HSE06 gives the (010) surface plane of monoclinic La₂C₂O [C2/c] (4.3-Å-thick slab) a density of states within about 0.2 eV of the Fermi level of 0.309 states/eV per atom.
OFR2 predicts that tetragonal CuAg₂ [P4/mmm] has a density of states within about 0.4 eV of the Fermi level of 0.277 states/eV per atom.
HSE06 gives monoclinic Sr₂TeH₂ [C2/m] a calculated band gap of 2.36 eV.
SOGGA gives the (010) surface of CoNi5Zn6 [Cmmm] (5.8 Å film) a work function of 4.69 eV.